DFT results

Task: estimate the PBEsol result for In$_5$BN$_4$P$_2$ (space group P3m1) (biaxial ε$_∥$ = -1%, (0001) plane).
Answer: cell length a 3.510 angstrom, cell length c 18.14 angstrom, density 6.030 g/cm³, mean nearest-neighbour distance 2.069 angstrom, d$_{min}$(N–first shell) 1.544 angstrom and distance from nitrogen to the furthest atom in its first coordination sphere 2.174 angstrom